First-principles data

Crystal & Space group & System & Method & Remark & Result & experiment \\
\hline
Al₃NiRh₄ & P4/mmm & - & DFT (r2SCAN) & - & Fermi-level DOS projected onto Ni 3d orbitals (per eV per Ni atom) 0.46; Fermi-level DOS projected onto Rh 4d orbitals (per eV per Rh atom) 0.26; Fermi-level DOS projected onto Al 3p orbitals (per eV per Al atom) 0.075 & - \\
stannite Cu2ZnGeSe4 & I-42m & on the r2SCAN structure & G0W0 from HSE06 & - & calculated energy band gap 1.1 eV & Cu2ZnGeSe4 (phase not stated): band gap = 1.63 eV (direct) \\
CeAgBr6 & P-1 & - & r2SCAN+rVV10 shifted to the HSE06 gap & - & α_direct at λ = 589 nm 16 per μm & - \\
Be₃F₉RbZn & P6̄c2 & Be self-interstitial, growth conditions most conducive to defect formation & r2SCAN with HSE06 band edges & further charges may be stable & formation energy ΔE_f with the Fermi level at the center of the bandgap 1.50 eV & - \\
CsBiHg2Br8 & P-1 & - & r2SCAN+rVV10 & - & EFG V_zz (Hg) -31.6 ×10²¹ V/m²; EFG asymmetry (Hg) 0.44; modulus of the mercury nuclear quadrupole coupling e²Qq/h 296 MHz; highest ν_NQR(Hg) 152 MHz & - \\
CdO₂Zn & Pna2₁ & Cl substituting for O, Wyckoff site 4a, (x, y, z) = (0.1, 0.14, 0.41), atomic chemical potentials minimizing the defect formation energy & r2SCAN with HSE06 band edges & further charges may be stable & formation energy ΔE_f with the Fermi level at the center of the bandgap -0.68 eV & - \\
F₈HgLi₂Zn & C2/m & - & DFT (r2SCAN) & - & modulus of the mercury nuclear quadrupole coupling e²Qq/h 69.7 MHz; highest ν_NQR(Hg) 36.3 MHz & - \\
CrO₄Ru & Cmmm & - & DFT (r2SCAN) & - & Curie temperature T_C 447 K; mean-field estimate of the ordering temperature 583 K; T_CW -310 K; spin-wave bandwidth 188 meV & - \\
K2Mn(PO4)2 & P-3 & - & r2SCAN + spin-orbit coupling & - & orbital contribution to the Mn magnetic moment with spins oriented along the c axis -0.017 μ_B; orbital magnetic moment of manganese with spins along the a axis -0.016 μ_B & - \\
CaGa₂O₇Sb₂ & R32 & - & DFT (r2SCAN) & - & u_rms,∥c(O, 298 K) 0.132 Å; u_rms of O perpendicular to c at 298 K 0.135 Å & - \\
MgTiZr & Cmcm & - & r2SCAN + spin-orbit coupling & - & orbital moment μ_L of Ti for spins parallel to [1 −0.02 0] -0.012 μ_B; orbital magnetic moment of titanium with spins along [140] -0.019 μ_B & - \\
FeAsS & Pmn21 & - & r2SCAN + spin-orbit coupling & - & orbital magnetic moment of iron with spins along the a axis 0.019 μ_B; orbital magnetic moment of arsenic with spins along the a axis -0.001 μ_B; orbital contribution to the Fe magnetic moment with spins oriented along the c axis 0.019 μ_B; orbital contribution to the As magnetic moment with spins oriented along the c axis 0.002 μ_B & - \\